Calculated properties

## Mg3LaY2Zn6In3 [C2, no. 5]
vdW-DF-cx results
remark: doubtful: it includes the strain energy of another functional's geometry
E_mix (ref. MgLaZn2In and MgYZn2In, both F222): 1.755 meV per atom